compound; symmetry; theory; bulk modulus [GPa]
Ag₃AuIn₄Nb₄; Imm2, #44; PET-OMat-S (machine-learned potential); 104
Al₂LaNiRh; P4/nmm, #129; MACE-MPA-0 (machine-learned potential); 83
Cs3Ag3P2; R-3m; HSE; 20
Ba₃MgO; Pm-3m, #221; HSE; 27